RbZn4As3 (rubidium zinc arsenide) in No. 123, (001) plane strained biaxially by -0.5% by PBEsol -> out-of-plane strain ε⊥ for the (001) orientation 0.355 %
Au5Al intermetallic in No. 123, (001) plane strained biaxially by +0.8% by r2SCAN -> out-of-plane strain ε⊥ for the (001) orientation -0.842 %
HfZr4N5 (hafnium zirconium nitride) in No. 139, (001) plane strained biaxially by +2.4% by r2SCAN -> out-of-plane strain ε⊥ for the (001) orientation -1.130 %
Fe5Co2Ni intermetallic in No. 139, (001) plane strained biaxially by -2% by r2SCAN -> out-of-plane strain ε⊥ for the (001) orientation 2.327 %